Computed values

At the CCSD(T)//PBE0-D3(BJ) level, the gas-phase reaction WF5I → WF5 + I shows a reaction enthalpy for bond cleavage at 298 K of 166.6 kJ mol⁻¹.

According to PBE0-D3(BJ), the gas-phase reaction GaH2Et → GaHEt + H (remark: not checked against measurements) has a reaction enthalpy for bond cleavage at 298 K of 321.8 kJ mol⁻¹ and a reaction entropy at a temperature of 298 K and a pressure of 1 bar of 114 J/(mol K).

According to CCSD(T)//PBE0-D3(BJ), the gas-phase reaction GaEt3(SMe2) → GaEt3 + Me2S has a reaction enthalpy for bond cleavage at 298 K of 59.3 kJ mol⁻¹.

According to CCSD(T)//PBE0-D3(BJ), the gas-phase reaction In(MeCp) → In + MeCp (remark: not checked against measurements; spin-orbit coupling is treated only roughly) has a reaction enthalpy for bond cleavage at 298 K of 303.1 kJ mol⁻¹.

At the PBE0-D3(BJ) level, the gas-phase reaction RuCpMe(CO)2 → RuCpMe(CO) + CO (remark: this method missed its lab check) shows a reaction enthalpy for bond cleavage at 298 K of 223.2 kJ mol⁻¹ and a reaction entropy at a temperature of 298 K and a pressure of 1 bar of 168 J/(mol K).

At the CCSD(T)//PBE0-D3(BJ) level, the gas-phase reaction MnCp(CO)2(NMe3) → MnCp(CO)(NMe3) + CO (remark: a ground state's spin is unsure) shows a reaction enthalpy for bond cleavage at 298 K of 179.4 kJ mol⁻¹.

At the CCSD(T)//PBE0-D3(BJ) level, the gas-phase reaction Mo(CO)5(OH2) → Mo(CO)4(OH2) + CO shows a reaction enthalpy for bond cleavage at 298 K of 133.3 kJ mol⁻¹.

According to PBE0-D3(BJ), the gas-phase reaction SiH2Et2 → SiHEt2 + H has a reaction enthalpy for bond cleavage at 298 K of 369.9 kJ mol⁻¹ and a reaction entropy at a temperature of 298 K and a pressure of 1 bar of 125 J/(mol K).